Calculations on Ru substituting for Ir in IrRh2Sn (space group I4/mmm) (1 in 8) with PET-OMAD-S (machine-learned potential) yield a ΔE_sub of 0.1 eV.

With PBE0+D3(BJ)-ATM, we obtain for the (110) surface of rutile TiO2 (space group P42/mnm) (9.7 Å film) an electron affinity χ of 5.2 eV. Experimentally, TiO2 (rutile, P42/mnm) has an electron affinity of 3.9 eV (approximate).

With PBE+D3(BJ), we obtain for a (110)-oriented surface of AlBeB (space group F-43m) (5.2 Å thick) a density of states within about 0.2 eV of the Fermi energy of 0.255 states/eV per atom.

With WC, we obtain for a (110)-oriented surface of NbTiC2 (space group P4/mmm) (4.4 Å thick) (remark: doubtful: it includes the strain energy of another functional's geometry) a surface formation energy of 1.9 J m-2.